DFT results

Interstitial Ar in rutile SnO2 (space group P42/mnm) was studied in DD-RSH-CAM, where its shortest Ar–Sn bond length, q = +2 equals 2.47 Å and its shortest Ar–O bond length, q = 0 equals 2.34 Å.